Computed values

- reconstructed m-HfO2(001), clean until 8.5 O per nm² were replaced by S, recoil ejection of HfS from the surface, E_kick = 15.58 eV away from the surface along its normal, on HfS as a whole incl. bridging ligands, single run, 2 Hf-O, 3 Hf-S and 1 S-Hf anchoring bonds, Hf 1.38 Å below the topmost atom, 1.06 nm² cell, 0 K: r2SCAN molecular dynamics gain in potential energy (at 127.84 fs) 9.51 eV, gain in potential energy (at 154.84 fs) 10.67 eV, gain in potential energy (at 196.84 fs) 11.46 eV, gain in potential energy (at 238.84 fs) 10.79 eV, gain in potential energy (at 289.84 fs) 10.94 eV
- Si(111):H (one H per top Si atom) after exchange of 5.2 H per nm² for Cl, one impact of a neutral 25 eV Ar atom, normal incidence, aimed 0.1 Å from the highest Si atom, on a line passing 0.10 Å from an H 1.5 Å above the top and 0.10 Å from an Si at the top, slab at 0 K, depths below the host's highest atom, negative above it: r2SCAN molecular dynamics (remark: one trajectory, not a mean) gain in potential energy (at 35.1 fs) 8.90 eV, gain in potential energy (at 46.5 fs) 10.07 eV, gain in potential energy (at 110 fs) 15.12 eV, gain in potential energy (at 193.6 fs) 13.67 eV, gain in potential energy (at 268.4 fs) 11.42 eV, gain in potential energy (at 308 fs) 11.53 eV
- α-quartz SiO2(0001) with 9.7 geminal silanols per nm² after substituting Cl for 9.7 OH per nm², one impact of a neutral 50 eV Ar atom, normal incidence, aimed 0.1 Å from the highest Si atom, on a line passing 1.31 Å from an Cl 1.5 Å above the top and 0.10 Å from an Si at the top, slab at 0 K, depths below the host's highest atom, negative above it: r2SCAN molecular dynamics (remark: one trajectory, not a mean) gain in potential energy (at 0.8 fs) 0.00 eV, gain in potential energy (at 5 fs) 0.09 eV, gain in potential energy (at 9.2 fs) 0.95 eV, gain in potential energy (at 13.4 fs) 4.91 eV, gain in potential energy (at 17.8 fs) 12.11 eV, gain in potential energy (at 23.7 fs) 13.19 eV